Computed values

splitting of the cyclic adsorbate CH(O)CHCHCHCHCH into adsorbed C6H6 and one oxygen adatom on the (10-11) face of ruthenium | harmonic transition-state theory on optB88-vdW//rev-vdW-DF2 (remark: the same calculation in rev-vdW-DF2 missed its lab check on barriers) | log10(kf/s⁻¹) at 200 °C: 8.7 | log10(kf/s⁻¹) at 300 °C: 9.5 | log10(kf/s⁻¹) at 400 °C: 10.1 | log₁₀(k_−1/s⁻¹), reverse step, per site with θ = 1 for each reacting adsorbate, T = 300 °C: -0.6
amorphous HfO2 with 6.7 OH/nm², reaction O-[C5H13O2Si]* + HfCp2Me2 → O-Hf(C5H5)2Me* + [C5H13O2Si]Me* (HfCp2Me2 = bis(cyclopentadienyl)dimethylhafnium) at a full inhibitor layer of trimethoxy(propyl)silane (bound by Si(nPr)(OMe)3 + H* → SiC5H13O2* + CH4O; 2.5 per nm²), less one molecule per cell,, surface cell area 1.19 nm², p = 10 Pa | transition-state theory on rev-vdW-DF2//r2SCAN+rVV10 (remark: not checked against measurements; an unconfirmed saddle; one patch of a glass that a learned potential made; the product can fall back, so it assumes a further step that takes 1 s; with estimated vibrations) | base-10 logarithm of the per-site net rate in s⁻¹ at 150 °C, assuming no competing reactions: -19.3 | base-10 logarithm of the per-site net rate in s⁻¹ at 250 °C, assuming no competing reactions: -16.1 | base-10 logarithm of the per-site net rate in s⁻¹ at 350 °C, assuming no competing reactions: -14.9
gas-phase reaction TaI4 → TaI3 + I | a collision-limit estimate on ωB97M(2)//PBE0-D3(BJ) with Lindemann falloff (remark: not checked against measurements) | log10 of the upper limit to the rate constant in s⁻¹ at 300 °C in 100 Pa of N2: -11.8
Ir(111), with a quarter layer of O in fcc hollows (2×2), C atom (in C6H14NSi; bonded to H, N and 2 C; one of 2 alike) of reacted SiH3(NiPr2) (split into C6H14NSi (on Ir and O), 2 × H (on Ir) and OH (with O from the slab, with no bond to the surface)), coverage 0.98 per nm² | PBEsol ΔSCF on r2SCAN+rVV10 geometries (remark: not checked against measurements; other products may be lower) | core-level C 1s binding-energy shift (relative to C bonded to H, N and 2 C in gaseous SiH3(NiPr2), after adding the adsorbate-free surface's work function): -1.02 eV